Task: estimate the LDA result for In-substituted wurtzite GaN (33.3% cation-site substitution) ((0001) film, equibiaxial strain +3%, one SQS realization, cell contents Ga32In16N48) (remark: the same calculation in r2SCAN+rVV10 missed its lab check).
Answer: optical permittivity perpendicular to c 6.95 and optical permittivity along c 7.01

Task: estimate the r²SCAN+rVV10 result for (Mg, Si)-codoped w-GaN with Mg on 16.7% and Si on 16.7% of cation sites ((0001) film, equibiaxial strain -2%, one SQS realization, cell contents Ga32Mg8Si8N48) (remark: this method missed its lab check).
Answer: optical permittivity perpendicular to c 4.92 and optical permittivity along c 5.21

Task: estimate the r2SCAN result for wurtzite AlN with Ca on 16.7% of the cation sites and Zr on 16.7% of the cation sites ((0001) film at -2% biaxial strain, one quasi-random Al32Ca8Zr8N48 cell) (remark: the same calculation in r2SCAN+rVV10 missed its lab check).
Answer: optical permittivity perpendicular to c 5.08 and optical permittivity along c 5.23

Task: estimate the r2SCAN result for anion-substituted WZ Al0.67Sc0.33N ([P] = 4.17% of anions) (fully relaxed Al32Sc16P2N46 supercell, one special quasi-random structure) (remark: the same calculation in r2SCAN+rVV10 missed its lab check).
Answer: optical permittivity perpendicular to c 5.15 and optical permittivity along c 5.52

Task: estimate the LDA result for Sb-substituted wurtzite AlN (4.17% cation-site substitution) (fully relaxed Al46Sb2N48 supercell, one special quasi-random structure) (remark: the same calculation in r2SCAN+rVV10 missed its lab check).
Answer: optical permittivity perpendicular to c 4.86 and optical permittivity along c 5.10

Task: estimate the PBEsol result for Y-substituted wurtzite Al0.67Sc0.33N (16.7% cation-site substitution) ((0001) film, equibiaxial strain +1%, one SQS realization, cell contents Al24Sc16Y8N48) (remark: the same calculation in r2SCAN+rVV10 missed its lab check).
Answer: optical permittivity perpendicular to c 5.95 and optical permittivity along c 6.29

Task: estimate the HSE06 result for w-Ga0.75Sc0.25N with mutually compensating cation and nitrogen vacancies (2.08% and 2.08% of the respective sublattices) (fully relaxed Ga35Sc12N47 supercell, one special quasi-random structure) (remark: the same calculation in r2SCAN+rVV10 missed its lab check).
Answer: optical permittivity perpendicular to c 5.28 and optical permittivity along c 5.40

Task: estimate the r2SCAN result for wurtzite Al0.83Sc0.17N with Gd on 2.08% of the cation sites (stress-free, one quasi-random Al39Sc8GdN48 cell) (remark: the same calculation in r2SCAN+rVV10 missed its lab check).
Answer: optical permittivity perpendicular to c 4.67 and optical permittivity along c 4.85

Task: estimate the r²SCAN+rVV10 result for In-substituted wurtzite AlN (16.7% cation-site substitution) ((0001) film, equibiaxial strain +2%, one SQS realization, cell contents Al40In8N48) (remark: this method missed its lab check).
Answer: optical permittivity perpendicular to c 4.66 and optical permittivity along c 4.81

Task: estimate the r2SCAN result for Sc-substituted wurtzite GaN (41.7% cation-site substitution) ((0001) film, equibiaxial strain +1%, one SQS realization, cell contents Ga28Sc20N48) (remark: the same calculation in r2SCAN+rVV10 missed its lab check).
Answer: optical permittivity perpendicular to c 5.85 and optical permittivity along c 6.03

Q: What does LDA give for Y-substituted wurtzite AlN (25% cation-site substitution) (fully relaxed Al36Y12N48 supercell, one special quasi-random structure) (remark: the same calculation in r2SCAN+rVV10 missed its lab check)?
A: The optical permittivity perpendicular to c is 5.36 and the optical permittivity along c is 5.46.

Task: estimate the r²SCAN+rVV10 result for (Na, Al)-codoped w-ZnO with Na on 8.33% and Al on 8.33% of cation sites (fully relaxed Zn40Na4Al4O48 supercell, one special quasi-random structure) (remark: this method missed its lab check).
Answer: optical permittivity perpendicular to c 4.04 and optical permittivity along c 4.09

Task: estimate the PBEsol result for wurtzite Zn0.67Mg0.33O with Li on 8.33% of the cation sites and compensating vacancies on 4.17% of the O sites (stress-free, one quasi-random Zn28Mg16Li4O46 cell) (remark: the same calculation in r2SCAN+rVV10 missed its lab check).
Answer: optical permittivity perpendicular to c 3.90 and optical permittivity along c 3.99

Q: What does r2SCAN give for Sc-substituted wurtzite GaN (33.3% cation-site substitution) ((0001) film, equibiaxial strain +1%, one SQS realization, cell contents Ga32Sc16N48) (remark: the same calculation in r2SCAN+rVV10 missed its lab check)?
A: The optical permittivity perpendicular to c is 5.78 and the optical permittivity along c is 5.94.

Task: estimate the PBEsol result for wurtzite-type AlN with yttrium on 25% of the cation sites, segregated to every second (0001) plane (Al36Y12N48 periodic cell, no epitaxial constraint, relaxed lattice) (remark: the same calculation in r2SCAN+rVV10 missed its lab check).
Answer: optical permittivity perpendicular to c 5.60 and optical permittivity along c 5.43

Task: estimate the HSE06 result for (Be, Hf)-codoped w-AlN with Be on 12.5% and Hf on 12.5% of cation sites (fully relaxed Al36Be6Hf6N48 supercell, one special quasi-random structure) (remark: the same calculation in r2SCAN+rVV10 missed its lab check).
Answer: optical permittivity perpendicular to c 4.57 and optical permittivity along c 4.80